First-principles data

According to WC, alpha-ThSi2-type LaSi$_{2}$ in #141 has a density of states within about 0.2 eV of the Fermi level of 0.472 states/eV per atom. According to r²SCAN, Ti$_{3}$CoIr$_{2}$Al$_{6}$ in #65 (remark: without LO-TO splitting) has a highest zone-center phonon frequency of 383 cm-1. According to DD-RSH-CAM, Ba$_{2}$PbF$_{6}$ in #71 ((010) biaxial strain, ε = +1.6%) has a computed band gap of 8.80 eV. According to PBEsol, BaSiS$_{3}$ in #12 has a volume of 24.3 Å³/atom.